First-principles data

Within DFT-r2SCAN, an O atom (of a hydroxyl; neighbours Ga at 2.02 Å (which has 5 O), Ga at 2.08 Å (4 O), Zn at 2.10 Å (5 O); H at 0.971 Å; 0.97 Å from the defect) at an O vacancy holding two H (charge +2; as one H on metal and a hydroxyl; the missing O was bonded to 1 In and 2 Ga; nearest metals Ga at 1.9 Å, Ga at 2.1 Å, In at 2.3 Å, Zn at 2.9 Å and Zn at 3.1 Å) in InGaZnO4 in the amorphous phase (remark: not checked against measurements; a learned potential made the glass; includes a lasting rearrangement of the glass; without the cell's charged background, about 0.2 eV higher per unit of positive charge; with the core hole its sign may differ) is found to have an initial-state O 1s core-level binding energy shift relative to the O average in the defect-free film of 1.19 eV and an initial-state O 1s core-level binding energy shift relative to the same atom in the defect-free structure of 1.29 eV.